First-principles data

GGA-PBEsol gives Zr2AuZn3 (R-3m) a 589 nm reflectivity of 54.67 %, a refractive index n (λ = 589 nm) of 2.606, an imaginary part of the refractive index at 589 nm of 3.161, a refractive index n (λ = 193 nm) of 1.085 and an imaginary part of the refractive index at 193 nm of 2.552.
r²SCAN gives Sc5RuAu4 (P4/mmm) a calculated band gap of 0.00 eV.
OFR2 gives Ba2Cu2PAs (P-6m2) a density of states within about 0.2 eV of the Fermi energy of 0.128 states/eV per atom.
LDA gives KAlSe2 (I-42d) (at 4 GPa) a calculated band gap of 2.56 eV.